At the PBEsol+SOC level, Al4Fe3Mn2 (P-3m1, trigonal) (at 8 GPa) shows a density of states within about 0.2 eV of the Fermi energy of 0.845 states/eV per atom, a maximum local spin moment of 1.577 μB and a max. abs. orbital moment on a single atom of 0.040 μB. At the OFR2 level, MoTi4GeSi2 (Imm2, orthorhombic) (+2.4% biaxial strain in the (001) plane, other dimensions held) shows a density of states within about 0.2 eV of the Fermi energy of 0.633 states/eV per atom. According to LDA (VWN), ScAlSi2 (P-3m1) has a density of states within about 0.2 eV of the Fermi energy of 0.272 states/eV per atom. At the LDA level, Ti3TaC2Si2 (Pmm2, orthorhombic) (at 9 GPa) (remark: doubtful: the average over energy may be far from the value at the Fermi level itself, and can even change the other way) shows a density of states within about 0.2 eV of the Fermi energy of 0.531 states/eV per atom. At the GGA-PBEsol level, Hf3MgN4 (I4/mmm, tetragonal) (+0.75% uniaxial strain along [001]) shows a density of states within about 0.2 eV of the Fermi energy of 0.196 states/eV per atom, an E(ε) − E(0) of 0.944 meV/atom and an axial stress under uniaxial loading (tensile positive) of 3.571 GPa. At the GGA-PBEsol level, Au5Sn (R32) (-1.5% biaxial strain in the (0001) plane) (remark: doubtful: the k-mesh, or the interpolation on it, may be too coarse) shows a density of states within about 0.2 eV of the Fermi energy of 0.255 states/eV per atom and an E(ε) − E(0) of 5.454 meV/atom. At the LDA level, Ba2IrO4 (I4/mmm) (-1% biaxial strain in the (001) plane) shows a density of states within about 0.2 eV of the Fermi energy of 0.477 states/eV per atom, an E(ε) − E(0) of 3.388 meV/atom and a mean biaxial stress (tension positive) of -3.702 GPa. At the LDA level, InCu7 (Fm-3m, cubic) shows a density of states within about 0.2 eV of the Fermi energy of 0.238 states/eV per atom.